Computed values

With HSE06, we obtain for Zn_Sn defect in a free-standing 1T-SnSe2 monolayer (remark: a carrier spreads over the cell; such sites, shapes and spins missed their lab check) a spin magnetic moment per supercell, charge state +1 of 1 μ_B, a shortest Zn–Se bond length, charge state +1 of 2.41 Å and a Bader partial charge on the Zn atom, cell charge +1 of 0.81 e.

Calculations on the Pt_5 cluster on Ru(0001) with a 1/4 ML (2×2) O overlayer in hcp hollow sites (most stable of the structures adsorbed flat) with r2SCAN+rVV10 (remark: the slab's magnetism may be an artefact) yield a minimum Pt–Pt distance within the cluster of 2.56 Å, a minimum distance to surface Ru atoms of 2.54 Å, a net atomic charge summed over the cluster, Bader method of -0.96 e, a ms of the cluster (Hirshfeld, net) of 0.0 μ_B and a binding energy of the cluster to the surface, relative to the free cluster in the same frozen geometry (positive if bound) of 14.31 eV.

Calculations on the gas-phase ion-pair process e⁻ + SnH3(OH) → SnH3⁺ + OH⁻ + e⁻ with CCSD(T)//ωB97X-D3(BJ) (remark: not checked against measurements) yield a thermodynamic threshold (T = 0 K) of 9.73 eV.

With CCSD(T)//ωB97X-D3(BJ), we obtain for the gas-phase bond fission of SiF2ClI yielding SiF2I + Cl (remark: not checked against measurements) a bond dissociation energy at 0 K of 4.79 eV.

Calculations on a free pair of neutral yttrium and mercury atoms (lowest state found, impact parameter b = 0, vs. Ecm) with scalar-relativistic PBE0 (remark: not checked against measurements) yield a r_min at 1 eV of 2.427 Å, a r_min at 3 eV of 2.160 Å, a r_min at 10 eV of 1.838 Å, a r_min at 30 eV of 1.537 Å, a r_min at 100 eV of 1.227 Å and a r_min at 300 eV of 0.974 Å.

Calculations on a free-standing 0.43 nm thick (100) film of Mo3Al [Pm-3n] (3 atomic layers, both faces Al/Mo-terminated) with RPBE on rescaled r2SCAN geometries (remark: this method missed its lab check on elements' work functions) yield a Φ of 4.45 eV.

With transition-state theory on ωB97M-V//PBE0-D3(BJ), we obtain for the gas-phase reaction Sn(OiPr)4 + NH3 → Sn(NH2)(OiPr)3 + iPrOH (remark: not checked against measurements; the saddle lies below the separated products; the barrier from the reactants' complex may be much higher) a log10 k_eff (s⁻¹) per molecule at 100 Pa co-reactant pressure and 200 °C of 0.6, a log10 k_eff (s⁻¹) per molecule at 100 Pa co-reactant pressure and 300 °C of 0.9 and a log10 k_eff (s⁻¹) per molecule at 100 Pa co-reactant pressure and 400 °C of 1.2.

Calculations on oxygen-vacancy–hydrogen complex near the interface of an amorphous HfO2 film on amorphous In2O3 (within non-crystalline HfO2, 2.0 Å from interface no. 1) with r2SCAN (remark: one site in one model; the passivant doesn't stay bonded at the defect; this method missed its lab check) yield an O-H bond length, charge state +3 of 1.055 Å, a harmonic O-H bond-stretching frequency, q = +3 of 2048 cm-1, a fundamental O-H stretch frequency (anharmonic), charge state +3 of 1367 cm-1, a harmonic O-D stretch wavenumber at charge state +3 of 1491 cm-1 and an anharmonic O-D stretching frequency, charge state +3 of 1023 cm-1.

With HSE06 on r2SCAN geometries, we obtain for an In atom (with a share of the trapped electrons; neighbours O at 2.17, 2.21, 2.25 and 2.26 Å; nearest metal Ga at 2.75 Å; 1.69 Å from the defect) at an O vacancy (charge 0; the missing O was bonded to 1 In, 1 Ga and 1 Zn; nearest metals Ga at 1.5 Å, In at 1.7 Å, Zn at 2.0 Å, Ga at 3.1 Å and Zn at 3.5 Å) in amorphous 2:1:1 indium-gallium-zinc oxide (remark: such values missed their lab check, which had only other elements; a learned potential made the glass) a QCC C_Q for In-115 of 254 MHz and an asymmetry ηQ of the quadrupole coupling tensor of 0.63.

With CCSD(T)//ωB97X-D3(BJ), we obtain for the ionizing collision of an electron with a free PH2(SiH3) molecule producing PH(SiH3) + H⁺ + 2e (remark: not checked against measurements) a thermodynamic threshold (T = 0 K) of 17.05 eV.

Calculations on the reaction Ru(CO)4* → Ru(CO)3* + CO* on Ru/Si-terminated CsCl-type RuSi(110) with RPBE//rev-vdW-DF2 (remark: an earlier saddle may be higher; it probably has a faster way to split; no saddle was found on the path) yield a maximum energy along the proposed reaction path, relative to the adsorbed reactant of 0.29 eV and an energy of the highest point on the proposed path relative to the gas-phase reactant of -1.55 eV.

Calculations on the gas-phase ligand exchange Ti(N(CH3)2)4 + SiH2Cl2 → Ti(N(CH3)2)3Cl + SiH2ClN(CH3)2 with ωB97X-D3(BJ) yield a singlet TS entropy relative to isolated reactants (T = 298 K, p = 1 bar) of -225.2 J/(mol K) and a ZPVE term in the enthalpy barrier for the singlet channel with respect to infinitely separated reactants of 17.6 kJ/mol.